Calculated properties

compound & symmetry & case & experiment & functional & computed band gap [eV] \\
\hline
Cu₂In₂Sb & #12 & - & - & TASK & 0.00 \\
HfSTe & P3m1 & sheet, 3 layers & - & rVV10 & 0.00 \\
Sc₃Si(010) slab & #62 & t_film = 12.6 Å & - & HSE06 & 0.00 \\
Ti₃MoC₃ & #63 & - & - & HSE06 & 0.00 \\
Ca6PdBi2 & P-62m & (10-10) surface, 21.7 Å film & - & BEEF-vdW & 0.00 \\
Ag2GeTe3 & Cmc21 & (110) surface, 6.6 Å film & bulk Ag2GeTe3 (phase not stated): band gap 0.25 eV (thermal gap, transport) & HISS & 1.78 \\
Sc₂CrH₆ & #225 & - & - & HISS & 1.80 \\
Zr₂Si(100) slab & #139 & t_film = 7.7 Å & bulk Zr2Si (tetragonal, I4/mcm): band gap 0 eV (metallic, no gap) & HSE06 & 0.00 \\
CdHgZn₆Te₇Se & #8 & - & - & HSE06 & 1.25 \\
Al₃PAs₂ & #12 & - & - & HSE06 & 0.00 \\
ScIrBi(110) slab & #216 & t_film = 11.3 Å & - & PBEsol & 0.00 \\
TiV₂C₂(010) slab & #71 & t_film = 6.0 Å & - & HSE06 & 0.00 \\
Cd₅S₄Se(100) slab & #82 & t_film = 4.6 Å & - & HISS+SOC & 2.81 \\
CsVSe₃(110) slab & #20 & t_film = 19.4 Å & - & r²SCAN & 0.00 \\
GaB2P3 & Imm2 & (100) surface, 5.1 Å film & - & HISS & 0.86 \\
Y₄AlZn₅ & #38 & - & - & HSE06 & 0.00 \\
YPtAl(010) slab & #62 & t_film = 8.7 Å & - & r²SCAN & 0.00 \\
Ba₂MgSeO₆(110) slab & #225 & t_film = 5.6 Å & - & r²SCAN & 1.86 \\
MnFe2CoNi2 & P4mm & (110) surface, 6.9 Å film & - & HSEsol & 0.00 \\
Ta₃WRu₂(001) slab & #74 & t_film = 20.1 Å & - & HISS & 0.00 \\
Sc₄GaAlN₂ & #187 & - & - & LDA & 0.00 \\
MgBeSi₂As₃P & #1 & - & - & HSE03 & 1.59 \\
V2Ru2Ga & Cmcm & (010) surface, 10.6 Å film & - & HISS & 0.00 \\
SrMgCuF₈ & #8 & - & - & HSE06 & 1.61 \\